Computed values

FeB-type MnB (Pnma), (001) surface, 8.1 Å film
functional: LDA
work function: 5.1 eV

alpha-tungsten diphosphide, (110) slab, slab thickness = 8.7 Å
functional: CHGNet 0.3.0 (machine-learned potential)
surface energy: 0.6 J/m2